{"compound": "polar α-In₂Se₃-type monolayer Al₂Te₃ covered with a monolayer of PtS₂", "system": "2×2 on √3×√3R30° cells, polar layer strained, change on switching the dipole from away from PtS₂ to toward it", "method": "HSE06 on r2SCAN+rVV10 geometries", "remark": "not checked against measurements", "shift of the PtS₂ conduction band minimum relative to that of the polar layer [eV]": -1.484, "change in the average electrostatic potential at the PtS₂ atoms relative to that at the polar-layer atoms [V]": 1.410}